Computed values

Crystal  Symmetry  Method  Remark  Result
ordered La₂S₂Te₀.₅Se₀.₅  C2/m, no. 12  SCAN+rVV10  -  directional harmonic mean hole mass ⟨1/mh*⟩⁻¹ 1.516 m_e; ΔH_mix relative to La₂S₂Te (Immm) and La₂S₂Se (Immm) 9.719 meV/atom
sodium aluminum lead oxide (NaAlPb₂O₆)  R3, no. 146  SCAN  doubtful  directional harmonic mean hole mass ⟨1/mh*⟩⁻¹ 3.089 m_e
Li2BaHfO4  I-42m  PBEsol  -  directional harmonic mean hole mass ⟨1/mh*⟩⁻¹ 1.375 m_e; G_VRH 29.10 GPa; E_Hill 77.24 GPa; elastic stiffness c11 146.3 GPa; elastic stiffness c12 57.04 GPa
ordered BaS₀.₂₅Se₀.₇₅  P4/mmm, no. 123  LDA  -  directional harmonic mean hole mass ⟨1/mh*⟩⁻¹ 0.438 m_e; G_VRH 25.36 GPa; E_Hill 64.12 GPa; elastic stiffness c11 77.35 GPa; elastic stiffness c12 44.24 GPa
BaCuSi2P3  P21/m  TASK  -  directional harmonic mean hole mass ⟨1/mh*⟩⁻¹ 0.590 m_e
indium aluminum sulfide (InAlS₃)  R3c, no. 161  r²SCAN  -  directional harmonic mean hole mass ⟨1/mh*⟩⁻¹ 0.692 m_e; G_VRH 41.19 GPa; E_Hill 107.4 GPa; elastic stiffness c11 161.0 GPa; elastic stiffness c12 74.86 GPa
GeSc4STe6  P-3m1  r2SCAN+rVV10  doubtful: the gap is so narrow that the bands may be inverted  directional harmonic mean hole mass ⟨1/mh*⟩⁻¹ 0.377 m_e
LuO₃Sb  R3m, no. 160  r²SCAN  doubtful  directional harmonic mean hole mass ⟨1/mh*⟩⁻¹ 1.878 m_e
cesium rubidium sulfide (CsRbS)  P6₃/mmc, no. 194  r²SCAN  doubtful  directional harmonic mean hole mass ⟨1/mh*⟩⁻¹ 0.831 m_e
ordered P₂Se₀.₅S₀.₅  P-1, no. 2  r2SCAN+rVV10  -  directional harmonic mean hole mass ⟨1/mh*⟩⁻¹ 0.542 m_e; ΔH_mix relative to P₂Se (P21/m) and P₂S (P21/m) -1.690 meV/atom
CsCdYF6  P312  HSE06  doubtful  directional harmonic mean hole mass ⟨1/mh*⟩⁻¹ 5.909 m_e
Be₃MgS₂Te₂  Amm2, no. 38  r²SCAN  -  directional harmonic mean hole mass ⟨1/mh*⟩⁻¹ 0.455 m_e
zinc metavanadate  Amm2, no. 38  LDA  doubtful  directional harmonic mean hole mass ⟨1/mh*⟩⁻¹ 1.681 m_e
AlGa₂NP₂  Imm2, no. 44  BEEF-vdW  -  directional harmonic mean hole mass ⟨1/mh*⟩⁻¹ 0.473 m_e
magnesium polonide  F-43m, no. 216  r²SCAN  -  directional harmonic mean hole mass ⟨1/mh*⟩⁻¹ 0.299 m_e
lanthanum indium selenide (LaInSe₃)  P2₁/m, no. 11  PBEsol  -  directional harmonic mean hole mass ⟨1/mh*⟩⁻¹ 0.705 m_e; G_VRH 11.78 GPa; E_Hill 32.38 GPa; Poisson's ratio (Voigt–Reuss–Hill average) 0.374; longitudinal acoustic velocity (polycrystalline average) 3.213 km/s
ClH₆IO₂  R3m, no. 160  TM  doubtful  directional harmonic mean hole mass ⟨1/mh*⟩⁻¹ 2.103 m_e
K2SnCd2Te4  C2/m  r²SCAN  doubtful  directional harmonic mean hole mass ⟨1/mh*⟩⁻¹ 0.625 m_e
ordered Sr₀.₅Ca₀.₅Bi₂O₄  Cm, no. 8  HSE06+D3(BJ)  doubtful  directional harmonic mean hole mass ⟨1/mh*⟩⁻¹ 1.372 m_e
C₃Si₂Zr  P3m1, no. 156  r²SCAN  doubtful  directional harmonic mean hole mass ⟨1/mh*⟩⁻¹ 1.001 m_e
zinc titanium oxide (Zn₆TiO₈)  Fm-3m, no. 225  PBEsol+U  -  directional harmonic mean hole mass ⟨1/mh*⟩⁻¹ 0.872 m_e; G_VRH 63.18 GPa; E_Hill 167.4 GPa; elastic stiffness c11 224.0 GPa; elastic stiffness c12 126.8 GPa
La₄O₂STe₃  Cm, no. 8  PBEsol  -  directional harmonic mean hole mass ⟨1/mh*⟩⁻¹ 0.443 m_e; G_VRH 21.81 GPa; E_Hill 58.96 GPa; ω_max(Γ) of the simulation cell 417.8 1/cm; ΔH_mix relative to La₂OS₂ (Ibam) and La₂OTe₂ (Ibam) 39.18 meV/atom; Poisson's ratio (Voigt–Reuss–Hill average) 0.351
ZnPb2S3  Immm  r²SCAN  doubtful  directional harmonic mean hole mass ⟨1/mh*⟩⁻¹ 0.296 m_e
rubidium indium sulfide (RbInS₂)  I-4m2, no. 119  LMBJ  doubtful  directional harmonic mean hole mass ⟨1/mh*⟩⁻¹ 1.686 m_e
Rb2AuCl  R-3m  GAM  -  directional harmonic mean hole mass ⟨1/mh*⟩⁻¹ 2.278 m_e; G_VRH 6.50 GPa; E_Hill 16.70 GPa; elastic stiffness c11 20.83 GPa; elastic stiffness c12 7.29 GPa
Ga₂N₄SiSr  I-42m, no. 121  TASK  -  directional harmonic mean hole mass ⟨1/mh*⟩⁻¹ 1.509 m_e
Sr2MgBN3  P4/mmm  PBEsol  -  directional harmonic mean hole mass ⟨1/mh*⟩⁻¹ 0.892 m_e; G_VRH 24.52 GPa; E_Hill 66.69 GPa; elastic stiffness c11 163.2 GPa; elastic stiffness c12 28.72 GPa
Bi2Br4ICl  Cm  r2SCAN+D3(BJ)  doubtful  directional harmonic mean hole mass ⟨1/mh*⟩⁻¹ 2.070 m_e
B₄InN₅  I-4m2, no. 119  r²SCAN  doubtful  directional harmonic mean hole mass ⟨1/mh*⟩⁻¹ 0.900 m_e
rubidium strontium cadmium sulfide (Rb₂SrCd₂S₄)  C2/m, no. 12  rev-vdW-DF2  doubtful  directional harmonic mean hole mass ⟨1/mh*⟩⁻¹ 1.092 m_e
ordered SiSbTe₀.₅Se₂.₅  P1, no. 1  optPBE-vdW  -  directional harmonic mean hole mass ⟨1/mh*⟩⁻¹ 0.670 m_e; ω_max(Γ) of the simulation cell 508.0 1/cm; ΔH_mix relative to SiSbTe₃ (R-3) and SiSbSe₃ (R-3) 3.025 meV/atom
ordered Mg₀.₅Cd₀.₅AgScTe₃  P1, no. 1  r²SCAN  doubtful  directional harmonic mean hole mass ⟨1/mh*⟩⁻¹ 0.945 m_e